First-principles data

a-HfO₂ between two TaN(001) contacts (4.8 extra O/nm²), Ta atom (bonded to 1 H at 1.88 Å, 1 O at 2.06 Å and 5 N at 2.11 to 2.40 Å; bonded to the added H; 0.4 Å outside the electrode's outer plane) at H on O's site (1.9 Å into the amorphous HfO2 from the electrode's outer plane) in a stack
functional: LAK ΔSCF on r²SCAN geometries
remark: atoms' shifts narrowly missed their lab check; one small model of the interface; the stack has a lower, rebuilt form; includes a wider rearrangement of the stack; atoms move off their sites
Ta 4f binding energy shift with respect to the same atom without the defect: -0.53 eV

monoclinic ZrO₂, vacancy-tantalum pair (V_O–Ta_Zr), charge -1, on the O site with 4 Zr at 2.15 to 2.27 Å, atom: Ta with 6 O at 2.01 to 2.22 Å, part of the defect
functional: HSE06 ΔSCF on r²SCAN geometries
remark: such values missed their lab check, which had only other elements; the frozen core may make Ta's shifts 10 to 20% too large
Ta 4f XPS chemical shift vs. Ta on the Zr site (q = +1): -3.61 eV

baddeleyite-type HfO₂, tantalum-scandium pair (Ta_Hf–Sc_Hf), charge 0, atom: Ta with 7 O at 1.93 to 2.22 Å, part of the defect
functional: r²SCAN ΔSCF
remark: such values missed their lab check, which had only other elements; the frozen core may make Ta's shifts 10 to 20% too large
Ta 4f XPS chemical shift vs. Ta on the Hf site (q = +1): -0.28 eV
initial-state Ta 4f binding-energy shift with respect to the Ta_Hf defect with charge +1: -0.29 eV
final-state relaxation contribution to the Ta 4f BE shift (reference: Ta on the Hf sublattice at charge +1): 0.01 eV

2H-WSe2 (P63/mmc), O on Se's site next to Ta on W's site, 2H polytype, at the measured lattice, charge -1, atom: Ta with 1 O at 2.08 Å and 5 Se at 2.56 to 2.57 Å, part of the defect
functional: r²SCAN ΔSCF
remark: such values missed their lab check, which had only other elements; the frozen core may make Ta's shifts 10 to 20% too large
Ta 4f XPS chemical shift vs. Ta on the W site (q = -1): 0.28 eV
initial-state Ta 4f binding-energy shift with respect to the Ta_W defect with charge -1: 0.26 eV
final-state relaxation contribution to the Ta 4f BE shift (reference: Ta on the W sublattice at charge -1): 0.02 eV